Within MACE-MPA-0 (machine-learned potential), strontium lead tin oxide (Sr2PbSnO) [P4/mmm, No. 123] (remark: doubtful: the cell and its end members may not have kept one structure) is found to have a ΔH_mix relative to Sr3SnO (Pm-3m) and Pb3SnO (Pm-3m) of -71.33 meV atom⁻¹.